Formula; Space group; System; Functional; Remark; Result
tetragonal U3Si(101); -; 7.3 Å film; PBEsol+SOC; -; density of states N(E) averaged over approximately E_F ± 0.2 eV 3.040 states/eV per atom
CuPtNi7; Fmm2, No. 42; -; SOGGA; -; magnetic moment 0.51 Bohr magnetons per atom
Mg3Y2Au4; P-3m1; (10-10) surface, 16.4 Å film; DFT-PBEsol; doubtful: the cells may differ in a second way, such as a distortion that only some of them made, so their differences needn't come from the stated change; work function φ 3.46 eV
KHgTlTe; F-43m; -; DFT-PBEsol; -; computed direct band gap 1.125 eV